First-principles data

- Mg/Nb-codoped Hf$_{0.5}$Zr$_{0.5}$O$_2$ in the antipolar Pbca phase, 6.25 cation% Mg and 12.5 cation% Nb, stress-free, one quasi-random Hf13Zr13Nb4Mg2O64 cell: HSE06 on r²SCAN+rVV10 geometries (remark: not checked against measurements) highest occupied level relative to that of the polar Pca2_1 phase, aligned at the anions 0.08 eV, ΔE$_C$ relative to the polar Pca21 phase (aligned at the anions) -0.13 eV
- Si-doped tetragonal Hf$_{0.75}$Zr$_{0.25}$O$_2$ (P42/nmc) with 3.12% of the cation sites substituted, stress-free, one quasi-random Hf23Zr8SiO64 cell: HSE06 on r²SCAN+rVV10 geometries (remark: not checked against measurements; the tetragonal cell is distorted, and is tetragonal only on average) highest occupied level relative to that of the polar Pca2_1 phase, aligned at the anions -0.07 eV, ΔE$_C$ relative to the polar Pca21 phase (aligned at the anions) -0.04 eV
- nonpolar orthorhombic Pbcn HfO$_2$ co-doped with 6.25% Y on the cation sublattice and 3.12% H on the anion sublattice, stress-free, one quasi-random Hf30Y2O62H2 cell: HSE06 on r²SCAN+rVV10 geometries (remark: not checked against measurements) highest occupied level relative to that of the polar Pca2_1 phase, aligned at the anions -0.26 eV, ΔE$_C$ relative to the polar Pca21 phase (aligned at the anions) 0.17 eV
- charge-compensated Ho-doped tetragonal HfO$_2$ (P42/nmc) with Ho on 18.8% of cation sites and vacancies on 4.69% of O sites, stress-free, one quasi-random Hf26Ho6O61 cell: HSE06 on r²SCAN+rVV10 geometries (remark: not checked against measurements; the polar phase is strongly distorted; the tetragonal cell is distorted, and is tetragonal only on average; nearer to cubic than to tetragonal; 4f levels left out) highest occupied level relative to that of the polar Pca2_1 phase, aligned at the anions 0.06 eV, ΔE$_C$ relative to the polar Pca21 phase (aligned at the anions) 0.38 eV
- Hf$_{0.75}$Zr$_{0.25}$O$_2$ + 12.5 at.% Y (cation basis), orthorhombic Pbca, antipolar, with 3.12% of O sites empty to balance the dopant charge, stress-free, one quasi-random Hf21Zr7Y4O62 cell: HSE06 on r²SCAN+rVV10 geometries (remark: not checked against measurements) highest occupied level relative to that of the polar Pca2_1 phase, aligned at the anions -0.07 eV, ΔE$_C$ relative to the polar Pca21 phase (aligned at the anions) -0.06 eV